rhombohedral In₂Al₃As₄P (R3m, #160) / DFT-PBEsol / hole mass (harmonic mean over directions) 0.158 m_e / shear modulus (Hill average) 34.48 GPa / Young's modulus (Hill average) 88.31 GPa / elastic constant C11 119.1 GPa / elastic constant C12 43.66 GPa
orthorhombic TiZr₃ (Pmm2, #25) / hybrid DFT (HSE06) (remark: doubtful) / mean Fermi velocity 4.236 10⁵ m/s
LaAsO3 (R3m) / AM05 (remark: doubtful: it includes the strain energy of another functional's geometry) / formation energy -2.29 eV per atom
hexagonal Tm₂In (P6₃/mmc, #194), at 4 GPa / DFT (r2SCAN) / net magnetic moment 1.01 μB per atom